DFT results

crystal & space group & case & method & remark & surface energy [J/m2] \\
\hline
HfTi$_{2}$Al$_{2}$ & #127 & (100) face, 14.7 Å thick & r2SCAN+SOC & doubtful: it includes the strain energy of another functional's geometry & 2.13 \\